First-principles data

When the gas-phase dissociative ionization e⁻ + VCl3(SMe) → VCl3 + SMe⁺ (rearranged) + 2 e⁻ is calculated with CCSD(T)//ωB97X-D3(BJ) (remark: not checked against measurements; some of this molecule's thresholds have a large triples correction), the thermochemical threshold energy at 0 K is 10.42 eV.

When the gas-phase dissociative ionization e⁻ + Rh(iPr-amd)(C2H4) → Rh(iPr-amd)⁺ + C2H4 + 2 e⁻ (iPr-amd: N,N'-diisopropylacetamidinato) is calculated with B2GP-PLYP-D3(BJ)//ωB97X-D3(BJ) (remark: not checked against measurements), the thermochemical threshold energy at 0 K is 8.26 eV.

We ran ωB97M-V//ωB97X-D3(BJ) on the gas-phase ion-pair formation e⁻ + NbF5(OMe2) → NbF5⁻ + Me2O⁺ + e⁻ (remark: not checked against measurements) and found that its thermochemical threshold energy at 0 K is 8.79 eV.

When electron-impact ion-pair formation from gas-phase Cr(C2H4)(CO)4 producing Cr(C2H4)(CO)3⁻ and CO⁺ is calculated with r²SCAN-D4//ωB97X-D3(BJ) (remark: not checked against measurements; the double hybrid and the other functionals disagree), the thermochemical threshold energy at 0 K is 13.79 eV.